glassy C73H14Si13 (mass density 2.051 g cm⁻³) / r2SCAN+rVV10 (remark: a learned potential made the glass) / cv (harmonic, 100 K) 0.191 J/(g K) / cv (harmonic, 150 K) 0.353 J/(g K) / cv (harmonic, 200 K) 0.516 J/(g K) / cv (harmonic, 250 K) 0.672 J/(g K) / cv (harmonic, 300 K) 0.815 J/(g K) / cv (harmonic, 400 K) 1.06 J/(g K)
amorphous Ge20Sb15Te37Se28 / r2SCAN+rVV10 (remark: a learned potential made the glass) / average Born dynamical charge of germanium 2.45 e / average Born dynamical charge of antimony 3.11 e / average Born dynamical charge of selenium -1.89 e / average Born dynamical charge of tellurium -1.20 e
glassy (SiO2)0.38(BaO)0.28(PbO)0.22(TeO2)0.12 / r2SCAN+rVV10 (remark: a learned potential made the glass) / Cahill-Pohl minimum thermal conductivity at 300 K 0.54 W m-1 K-1 / glass-limit thermal conductivity from Cahill's formula for T ≫ ΘD 0.56 W m-1 K-1 / longitudinal acoustic velocity 3.28 km/s / transverse sound velocity 1.73 km/s
glassy (In2O3)0.538(GeO2)0.462 / r2SCAN+rVV10 (remark: a learned potential made the glass; this method failed its lab check; its conductivities tend to be low) / Allen-Feldman thermal conductivity at 100 K 0.407 W m-1 K-1 / Allen-Feldman thermal conductivity at 150 K 0.530 W m-1 K-1 / Allen-Feldman thermal conductivity at 200 K 0.614 W m-1 K-1 / Allen-Feldman thermal conductivity at 250 K 0.671 W m-1 K-1 / Allen-Feldman thermal conductivity at 400 K 0.761 W m-1 K-1 / Allen-Feldman thermal conductivity at 500 K 0.788 W m-1 K-1
amorphous Si53Al47 oxynitride with 50% N / r2SCAN+rVV10 (remark: a learned potential made the glass; this method failed its lab check; its conductivities tend to be low) / Allen-Feldman thermal conductivity at 100 K 0.501 W m-1 K-1 / Allen-Feldman thermal conductivity at 150 K 0.789 W m-1 K-1 / Allen-Feldman thermal conductivity at 200 K 1.01 W m-1 K-1 / Allen-Feldman thermal conductivity at 250 K 1.17 W m-1 K-1 / Allen-Feldman thermal conductivity at 400 K 1.45 W m-1 K-1 / Allen-Feldman thermal conductivity at 500 K 1.55 W m-1 K-1
glassy O60Ga40, Cl interstitial (Cl_i), mean of the individual site values / hybrid DFT (HSE06) (remark: this method failed its lab check; a learned potential made the glass) / charge-state transition level (0/+) referenced to the VBM 2.02 eV / charge-state transition level (0/+) under the CBM 1.73 eV / charge-state transition level (-/0) referenced to the VBM 1.27 eV / charge-state transition level (-/0) under the CBM 2.48 eV / charge-state transition level (-/+) referenced to the VBM 1.64 eV / charge-state transition level (-/+) under the CBM 2.10 eV
glassy (HfO2)0.611(Sc2O3)0.306(Y2O3)0.083 / r2SCAN+rVV10 (remark: a learned potential made the glass; this method failed its lab check; its conductivities tend to be low) / Allen-Feldman thermal conductivity at 600 K 1.04 W m-1 K-1
glassy O62.5Al25Hf12.5, substitutional Si impurity at the O site (SiO), site average at EF = Ev, reservoirs: elemental Si and molecular O2 / DFT (r2SCAN) (remark: the same calculation in HSE06 failed its lab check; a learned potential made the glass) / formation energy of the +2 charge state 2.69 eV / formation energy of the +1 charge state 5.99 eV / formation energy of the 0 charge state 8.92 eV / formation energy of the -1 charge state 12.60 eV / formation energy of the -2 charge state 16.13 eV
glassy (Al2O3)0.31(SiO2)0.592(Y2O3)0.099 / DFT (r2SCAN) (remark: a learned potential made the glass) / theoretical energy gap including band tails 4.499 eV
amorphous In90Sn10 oxide / r2SCAN+rVV10 (remark: a learned potential made the glass) / ε∞ 4.52 / static dielectric constant 16.0
glassy Si0.76Ca0.24O0.67N0.73 / r2SCAN+rVV10 (remark: a learned potential made the glass; this method failed its lab check; its conductivities tend to be low) / kAF (T = 300 K) 1.02 W m-1 K-1 / thermal diffusivity (300 K) 0.501 mm²/s
amorphous Ta64Nb16Ti13La7 oxide / DFT (r2SCAN) (remark: a learned potential made the glass) / static dielectric constant 23.099
amorphous Zn58In18W13Zr11 oxide / r2SCAN with HSE06's shift (remark: a learned potential made the glass) / refractive index at 633 nm 2.085
glassy (Al2O3)0.515(TiO2)0.288(BaO)0.197 / DFT (r2SCAN) (remark: a learned potential made the glass) / static dielectric constant 11.436
glassy (SiO2)0.66(ZnO)0.34 / r2SCAN+rVV10 (remark: a learned potential made the glass) / cv (harmonic, 100 K) 0.260 J/(g K) / cv (harmonic, 150 K) 0.384 J/(g K) / cv (harmonic, 200 K) 0.484 J/(g K) / cv (harmonic, 250 K) 0.566 J/(g K) / cv (harmonic, 300 K) 0.634 J/(g K) / cv (harmonic, 400 K) 0.735 J/(g K)
glassy Te70Si30 / r2SCAN+rVV10 (remark: a learned potential made the glass) / cv (harmonic, 500 K) 0.248 J/(g K) / cv (harmonic, 600 K) 0.250 J/(g K)